Simulation summary

According to PBE+D3(BJ), a 2D form of ordered Bi2Se2.5Te0.5 (C2/m, #12) (1-layer slab) has a calculated direct gap Eg,dir of 1.268 eV.

According to WC, Hf3CN2 (P-3m1) has a density of states within about 0.4 eV of the Fermi energy of 0.279 states/eV per atom.

At the DFT (PBEsol) level, the bcc Fe(111) surface (Im-3m, #229) (7.2-Å-thick slab) (remark: doubtful) shows a magnetic moment of 2.47 μB/atom.

At the DFT-LDA level, a neutral Ge vacancy (site 5 of 6) in SnGe3 (P3m1) (32-atom cell, Ge-rich) (remark: doubtful: a label or description may not fit the structure that was computed) shows a defect formation enthalpy ΔHf of 1.72 eV.

At the r2SCAN+SOC level, a Pt_Ni center (next to 3 In and 6 Th) in ThNiIn (P-62m, #189) (dopant: Pt, 16.7%) shows a density of states within about 0.4 eV of the Fermi energy of 0.546 states/eV per atom.

At the PET-OMat-S (machine-learned potential) level, MnFeNi2 (I-4m2, #119) (remark: not the ground state) shows an elastic stiffness c44 of 134.6 GPa.

According to DFT (PBEsol), a Mn_Fe center (site 2 of 3) in Fe5PtNi4 (P4/mmm, #123) (dopant: Mn, 10%) has a density of states within about 0.4 eV of the Fermi energy of 0.890 states/eV per atom, a spin polarization P close to the Fermi level of -29.84 %, a net spin magnetisation per cell of 32.47 μB and a maximum site-projected spin moment of 2.825 μB.

At the PBE+D3(BJ) level, HfSSe (P2_1/m, #11) shows a calculated band-gap energy of 0.54 eV.